CaYIr in C2/m by DFT (r2SCAN) → compression modulus 46 GPa
C17H10F5FeNO in P21 by r2SCAN+rVV10 shifted to the HSE06 gap → direct absorption onset at α = 1 μm⁻¹ 3.26 eV, computed absorption onset energy minus bandgap 0.02 eV, direct absorption onset at α = 10 μm⁻¹ 3.30 eV, optical absorption coefficient for vertical transitions at a wavelength of 589 nm 0.00 per μm, ideal solar conversion efficiency of a 0.5 micron thick PV cell without phonon-assisted absorption 2.2 %
RhIr5Al6 in Cmmm by DFT (r2SCAN) → absorptive part of the interband relative permittivity at 3 eV 12, absorptive part of the interband relative permittivity at 5 eV 7.5
Rh7 Si4 Zr3 in C2/m by DFT (r2SCAN) → free-carrier plasma frequency 2.59 eV, rms Fermi velocity ⟨v_F²⟩^(1/2) 2.87 ×10⁵ m/s, figure of merit ρ_0λ 23.8 ×10⁻¹⁶ Ω m², lowest plasma frequency ω_p 2.22 eV, max. plasma freq. 2.90 eV, ρλ product along the best axis 19.3 ×10⁻¹⁶ Ω m²
Al1 Ca1 Pd1 in Pbcm by DFT (r2SCAN) → C44 59.7 GPa, C55 28.0 GPa, C66 17.6 GPa
Bi2 Li4 O5 in P-1 by DFT (r2SCAN) → r2SCAN band gap without spin-orbit coupling 2.95 eV
La2Co3IrAs4 in P-4m2, 193Ir Mössbauer spectrum by DFT (r2SCAN) → Ir isomer shift relative to Ir metal -0.71 mm/s
Pd2 Sr1 Zn3 in Cmcm by DFT (r2SCAN) → lightness in the CIE L*a*b* color space 82, CIE 1976 a* coordinate -1, CIELAB b* 4, chroma in the CIE L*a*b* colour space 4
LaCu5Ga2 in Immm by DFT (r2SCAN) → energy width ΔE of the hyperbolic window 0.00 eV, ⟨ε_2^inter⟩ (800–2500 nm) 52
Ag1 As3 Mg4 O12 in I-42d by DFT (r2SCAN) → mean Bader effective charge Q_B of Ag 0.66 e, mean Bader effective charge Q_B of Mg 1.78 e, mean Bader effective charge Q_B of As 2.83 e, mean Bader effective charge Q_B of O -1.36 e
O6 Pd1 Rb1 Te1 in P312 by DFT (r2SCAN) → Fermi-level DOS including spin-orbit effects 0.31 per eV per atom
Ag1 Ba1 O8 S2 in P-1 by DFT (r2SCAN) → C44 24.7 GPa, C55 31.5 GPa, C66 27.0 GPa, C14 -13.4 GPa, C15 2.9 GPa, C16 2.3 GPa